clean Cu(100), intact adsorbed EtSH, coverage 0.99 per nm² by r²SCAN on r²SCAN+rVV10 geometries → work function with the adsorbate 3.49 eV
wz-GaN with a cation-site Gd concentration of 33.3%, (0001) film at +2% biaxial strain, one quasi-random Ga32Gd16N48 cell, uniform polarization reversal through the layered hexagonal structure by PBEsol (remark: the same calculation in r2SCAN+rVV10 missed its lab check; real films switch at far lower fields) → intrinsic coercive field from the path's steepest slope (forward) 23.5 MV/cm, intrinsic coercive field from the path's steepest slope (backward) 23.9 MV/cm
CH3CH2CH3 adsorbed on Al/Cu-terminated η2-CuAl(001) (axes b < c < a) by detailed balance with unit sticking on r²SCAN+rVV10//rev-vdW-DF2 (remark: the same calculation in rev-vdW-DF2 missed its lab check on binding energies) → log10 of the desorption rate constant in s⁻¹ (200 °C) 11.9, log10 of the desorption rate constant in s⁻¹ (300 °C) 12.3, log10 of the desorption rate constant in s⁻¹ (400 °C) 12.6
t-Hf₀.₅Zr₀.₅O₂ (101) slab in vacuum (P42/nmc, 6 cation layers), indexed on a 3.6 × 3.6 × 5.2 Å cell, Hf and Zr in alternate planes, bare, doped with 2 Dy for Hf and 1 O vacancy per 45 Å² cell, dopants in the outermost cation layer by one-shot HSE06 on r²SCAN+rVV10 orbitals and geometries (remark: the same calculation in r2SCAN+rVV10 missed its lab check; the doped film is only metastable; the doped film is only metastable with the dopants in the middle; includes a rearrangement of a face with the dopants in the middle) → segregation energy from the film's middle (negative if favorable) -0.606 eV per Dy
homogeneous gas-phase addition reaction MoO₂(acac)2 + NH₃ → Mo(NH₂O)(acac)2(OH), acac: acetylacetonate by PW6B95-D3(BJ) on a saddle from the learned potential OrbMol-v2 (remark: not checked against measurements; DFT didn't confirm this saddle) → transition-state electronic energy relative to the separated reactants (singlet path, step 2 of 2) 256.6 kJ/mol
Ta₅N₆ (tantalum nitride) in P6₃/mcm, hexagonal, H interstitial migration, no tunneling, in the slowest direction, within the (001) plane by r²SCAN+rVV10 + harmonic transition-state theory on rescaled r²SCAN geometries and vibrations (remark: not checked against measurements; the real crystal is probably full of vacancies, unlike this ideal one; most of the impurity would be trapped at vacancies, so a measured diffusivity would be lower) → log10 of the diffusivity in m²/s (100 °C) -44.5, log10 of the diffusivity in m²/s (400 °C) -27.2, log10 of the diffusivity in m²/s (800 °C) -19.2, activation energy of diffusion (Arrhenius slope at 400 °C) 2.87 eV, log10 of the diffusion prefactor D0 in m²/s (400 °C) -5.7
bulk crystalline CuCl₂ in C2/m, etch reaction CuCl2(s) + 2 PF3(g) → CuCl2(PF3)2(g) by HSE06-D3(BJ)//r²SCAN+rVV10 (remark: only r2SCAN+rVV10 has a lab check's verdict) → overall reaction energy per atom removed 0.97 eV
Li atom dissolved interstitially in amorphous TiN, relaxed from the largest voids, mean over sites by r²SCAN (remark: not checked against measurements; a learned potential made the glass; the glass settled further at some sites; an estimate, as the glass settled further at some sites) → solution energy (against bulk Li) -0.42 eV
ordered In₀.₅Al₀.₅P in P-4m2, tetragonal, Ge_In center by r²SCAN (remark: this charge state isn't settled) → distance from the Ge atom to its nearest neighbour, P (charge 0) 2.50 Å, displacement of the Ge atom from the lattice site (charge 0) 0.01 Å
O vacancy with added NH near the interface of Al2O3 on GaN(0001), 0.8 Å into the amorphous Al2O3 from interface 1, the Ga face, (0001), of GaN against Al2O3 by HSE06 (remark: one site in one model; shallow levels aren't counted) → stable charge across the gap of GaN 0.00 e
Rh(hfac)(CO)₂* → Rh(hfac)(CO)* + CO* step on a rhodium(211) surface precovered with 11.2 boron atoms per nm², 1.78 nm² cell, hfac: hexafluoroacetylacetonate by rev-vdW-DF2 (remark: this method missed its lab check on clean surfaces' barriers) → activation barrier from the adsorbed reactant 0.14 eV, energy of the transition state relative to the gas-phase reactant -3.13 eV
non-crystalline In–Ga–Zn oxide with [In]:[Ga]:[Zn] = 3:2:1, In atom (bonded to 6 O at 2.07 to 2.32 Å), defect-free, quenched sample 6 by r²SCAN (remark: such values missed their lab check, which had only other elements; a learned potential made the glass) → quadrupole coupling C_Q of ¹¹⁵In -254 MHz, field-gradient asymmetry η 0.56
non-crystalline In–Ga–Zn oxide with [In]:[Ga]:[Zn] = 1:4:1, O atom (bonded to 3 Ga at 1.86 to 1.91 Å), defect-free, quenched sample 3 by HSE06 on r²SCAN geometries (remark: such values missed their lab check; a learned potential made the glass) → quadrupole coupling C_Q of ¹⁷O 5.58 MHz
m-hafnium oxide, Niᵢ center, net spin 0 μB at charge 0 and 1 μB at charge -1 by r²SCAN (remark: one charge is never the lowest (negative U); one charge would lose its carrier to a band; such values missed their lab check) → relaxation energy (charge 0, from the geometry of charge -1) 1.06 eV, Huang Rhys factor (charge 0, from the geometry of charge -1) 26, effective phonon energy (charge 0, along the 0/-1 configuration coordinate) 34 meV, effective phonon energy (charge -1, along the 0/-1 configuration coordinate) 25 meV
amorphous In-Ga-Zn oxide (In:Ga:Zn = 1:3:2), O atom (bonded to 1 In and 2 Ga; 3.69 Å from the defect) at an O vacancy holding one H (charge +1; as H on metal; the missing O was bonded to 2 Ga and 1 Zn; nearest metals Ga at 1.8 Å, Zn at 2.0 Å, Ga at 2.8 Å, Zn at 3.3 Å and Ga at 3.5 Å) by r²SCAN (remark: not checked against measurements; a learned potential made the glass; includes a lasting rearrangement of the glass; without the cell's charged background, about 0.2 eV higher per unit of positive charge; with the core hole its sign may differ) → initial-state O 1s binding-energy shift (relative to its element's mean in the defect-free film) 0.02 eV, initial-state O 1s binding-energy shift (relative to the same atom without the defect) 0.06 eV
aqueous etch step in which H2O cleaves the Si-Si bond of SiF₃-Si(SiH₃)(GeH₃)₂ (cluster model of SiGe), 3 further explicit waters, in pure water, an alternative to the lowest path found, associative path by LC-ωPBE-D3(BJ)/SMD//B3LYP-D4 (remark: this method missed its lab check) → Gibbs energy barrier at 25 °C (largest rise from the reactants or any minimum reached first) 93.5 kJ/mol